Simulation summary

Be–Os pair (neutral atoms, isolated), lowest state identified, atoms colliding head-on, vs. initial relative kinetic energy
functional: scalar-relativistic PBE0
remark: not checked against measurements
distance of closest approach (at 300 eV): 0.581 Å
distance of closest approach (at 1000 eV): 0.3893 Å
distance of closest approach (at 3000 eV): 0.2492 Å

cubic BP, As atom occupying a B lattice site, neutral charge state, defect density 1×10²⁰ cm⁻³
functional: r²SCAN + T-matrix and Boltzmann transport
remark: this method missed its lab check; rough, as its electronic state depends on the k-points
mean phonon-defect scattering rate from the mass change alone (1.5 THz): 0.16 ns⁻¹
mean phonon-defect scattering rate from the mass change alone (2 THz): 0.58 ns⁻¹
mean phonon-defect scattering rate from the mass change alone (3 THz): 4.3 ns⁻¹
mean phonon-defect scattering rate from the mass change alone (4 THz): 27 ns⁻¹
mean phonon-defect scattering rate from the mass change alone (6 THz): 250 ns⁻¹
mean phonon-defect scattering rate from the mass change alone (8 THz): 84 ns⁻¹

SiH3(NMe2) adsorbed on TiN(111), with a full layer of O in the places of the next N, and H on one O in three, molecular adsorbate, areal density 1.08 nm⁻²
functional: rev-vdW-DF2
remark: not checked against measurements; an idealized termination
adsorption energy (negative if bound): -0.90 eV

a 3-atom Ir cluster on bare MgO(100), unreacted with the surface
functional: DFT (PBEsol)
remark: the same calculation in r2SCAN+rVV10 missed its lab check
energy of the heaped or upright form less the flat-lying form: -0.44 eV

S_Zr in free-standing monolayer 1T-ZrS2
functional: r²SCAN+rVV10 + spin-orbit coupling
remark: such values missed their lab check
transition level above valence band (0/-2): 1.48 eV
transition level below conduction band (0/-2): 0.01 eV
transition level relative to the vacuum level (0/-2): -5.28 eV

gaseous Nb(SH)2, name: bis(sulfanyl)niobium
functional: B2GP-PLYP-D3(BJ)//ωB97X-D3(BJ)
remark: not checked against measurements; a ground state's spin is unsure
adiabatic electron affinity: 1.38 eV
anion vertical detachment energy: 1.78 eV

polar Pca2₁ Hf0.5Zr0.5O2 containing Sc on 6.25% of cation sites together with compensating O-site vacancies on 1.56% of O sites, (111) film, in-plane biaxial strain -2%, a single quasi-random Hf15Zr15Sc2O63 configuration, best (lowest) unconstrained path found for reversing P in 32 f.u.
functional: r²SCAN+rVV10
volume per cation site (at the transition state): 33.23 Å³
theoretical band gap (at the transition state): 4.25 eV

one Pt adatom on a bare (001)-oriented surface of the tetragonal W2N polymorph with the β-Mo2N crystal structure
functional: rev-vdW-DF2
remark: the same calculation in r2SCAN+rVV10 missed its lab check on barriers; the surface is metastable, as it has a lower form
hopping diffusion barrier in the easiest direction: 1.622 eV
hopping diffusion barrier in the second easiest direction: 1.749 eV

clean alpha-Al2O3 (0001), ordered monolayer of the carboxylic acid C11H5F17O2 (R-COOH → RCOO* + H*, R = 1H,1H,2H,2H-perfluorodecyl, H* on a surface anion), surface density 3.41 molecules per nm², 2 in each cell
functional: rev-vdW-DF2
remark: not checked against measurements; includes a rearrangement of the surface
reaction energy per molecule (from the uncoated surface and the gas, negative if favourable): -2.93 eV
reaction energy per area (from the uncoated surface and the gas, negative if favourable): -10.0 eV/nm²

bare Mo(110), reaction ZnEt2 → C4H9Zn* + H* (by C-H scission; ZnEt2 = diethylzinc) at a full inhibitor layer of aniline (bound by aniline → C6H6N* + ½ H2; 2.6 per nm²), 1.54 nm² cell
functional: r²SCAN+rVV10
remark: not checked against measurements; the inhibitors move aside, over an unknown barrier
transition-state energy (relative to the separated reactants): 1.22 eV
activation barrier (from the adsorbed state): 1.87 eV
shift of the transition-state energy by the inhibitor (inhibited less uninhibited surface, each at its best site): 2.94 eV
reaction energy (from the separated reactants to the adsorbed products): 0.82 eV

gas-phase reaction Rh(Me-amd)(CO)2 → Rh(CO)2 + Me-amd, Me-amd: N,N'-dimethylacetamidinate
functional: r²SCAN+rVV10//PBE0-D3(BJ)
remark: not checked against measurements
reaction enthalpy at 298 K: 372.8 kJ/mol

gas-phase reaction Bi(SH)3 → Bi(SH)2 + SH
functional: r²SCAN-D4//PBE0-D3(BJ)
remark: not checked against measurements
bond dissociation enthalpy at 298 K: 222.1 kJ/mol

bare cobalt (0001) substrate, band of the scissor of CH2 bonded to C and S (one mode per cell) at the reacting site after the step EtSH → SEt* + H* (EtSH dissociates at a bond to H), A_cell = 0.8 nm²
functional: rev-vdW-DF2
remark: not checked against measurements; the product may have lower forms
infrared intensity (per cell, field normal to the surface): 1.0 km/mol

fragmentation of gaseous AlF(NH2)2 into AlF(NH2) and NH2⁻ upon electron capture
functional: ωB97M-V//ωB97X-D3(BJ)
remark: not checked against measurements
thermochemical threshold energy at 0 K: 4.02 eV

single Sb atom on unsupported 1H-phase TaS2 monolayer with one substitutional O at an upper-face S site, adsorption site on approach from below
functional: rev-vdW-DF2
Bader charge of Sb: 0.96 e
Hirshfeld moment of Sb: 0.00 μB
net spin moment: 0 μB
shortest Sb-S distance: 2.52 Å
shortest Sb-Ta distance: 3.02 Å

wurtzite Al0.67Sc0.33N with Hf on 6.25% of the cation sites and compensating vacancies on 2.08% of the cation sites, stress-free, one quasi-random Al28Sc16Hf3N48 cell, uniform polarization reversal through the layered hexagonal structure
functional: DFT (PBEsol)
remark: the same calculation in r2SCAN+rVV10 missed its lab check; real films switch at far lower fields
intrinsic coercive field from the path's steepest slope (forward): 6.8 MV/cm
intrinsic coercive field from the path's steepest slope (backward): 4.0 MV/cm